| Compound | Space group | Case | Theory | Remark | Mean electron effective mass [m_e] |
|---|---|---|---|---|---|
| PbInAlMgO6 | R3, rhombohedral | - | GGA-PBEsol | - | 0.22 |
| orthorhombic SnWO4 | - | +1.5% shear strain between [001] and [100] | GGA-PBEsol | - | 1.71 |
| ordered CsAl0.5Ga0.5S2 | C2, monoclinic | - | TASK | - | 1.80 |
| Al4B3Sb7 | Imm2, orthorhombic | - | TASK | doubtful | 0.20 |
| C34H20F4O2 | P-1 | at 4.5 GPa | HSE06+D3(BJ) | doubtful | 2.17 |
| Tl2PbMo2O8 | R-3m | - | AM05 | doubtful | 1.71 |
| BeHg3S4 | I-42m | - | HSE06 | - | 0.14 |
| K2GaH5 | P4/mmm | - | GGA-PBEsol | - | 0.40 |
| Bi2S2Te | Immm, orthorhombic | - | EV93 | doubtful | 0.18 |
| C4H9N7 | P21/m, monoclinic | - | PBEsol+D3(BJ) | doubtful | 2.26 |
| BaZn7O8 | P3m1 | - | HSE06 | - | 0.26 |
| rhombohedral perovskite AlLaO3 | - | - | r²SCAN | - | 0.71 |
| Sr5N2Se2 | C2/m, monoclinic | at 4 GPa | r²SCAN | - | 0.29 |
| Cs3Rb2CuBiSb | R3m | at 6 GPa | r²SCAN | - | 0.43 |
| C2BrNO | P-1 | on the lattice of C2ClNO | r2SCAN+D3(BJ) | - | 2.04 |
| CH3F | P21/c, monoclinic | - | r2SCAN+D3(BJ) | - | 1.07 |